According to PBEsol, intermetallic AuCuSn₂ (Pmma, no. 51) has a N(E) within ~0.2 eV of EF of 0.348 states/eV per atom.

At the PBEsol level, tantalum (Im3̄m, no. 229) (under biaxial strain of +1.5% in the (110) plane) shows a N(E) within ~0.2 eV of EF of 1.367 states/eV per atom, a mean carrier speed at the Fermi energy of 5.880 10⁵ m/s and a direction-averaged in-plane stress σip (positive for tension) of 4.146 GPa.

At the LDA level, Hf₂S₂SeTe (P3m1, no. 156) shows a N(E) within ~0.2 eV of EF of 0.196 states/eV per atom.

At the r2SCAN level, In2Al2N3P (Pmm2) (+1.5% biaxial strain in the (001) plane) shows a N(E) within ~0.2 eV of EF of 0.054 states/eV per atom, a strain energy per atom of 2.965 meV atom⁻¹ and a direction-averaged in-plane stress σip (positive for tension) of 2.111 GPa.